Calculated properties

Compound; Symmetry; System; Functional; Result
(100)-oriented In5PAs2Sb2 surface; I-4m2, #119; thickness t = 4.4 Å; HSE06; ionization potential 5.04 eV
(100)-oriented In5Hf2 surface; P4/mbm, #127; thickness t = 15.3 Å; r²SCAN+SOC; density of states within about 0.2 eV of the Fermi energy 0.669 states/eV per atom
(11-20)-oriented ZnCdBa2O2S2 surface; P3m1, #156; thickness t = 10.2 Å; PBEsol+D3(BJ); electron affinity 1.74 eV
Sc3GaO; Cmcm; -; r²SCAN; "density of states within about 0.4 eV of the Fermi energy 0.630 states/eV per atom; G_VRH 75.94 GPa; VRH Young's modulus 184.4 GPa; Poisson's ratio from the Hill-averaged bulk and shear moduli 0.214; polycrystalline longitudinal sound velocity 6.888 km/s; aggregate shear-wave velocity VS 4.155 km/s"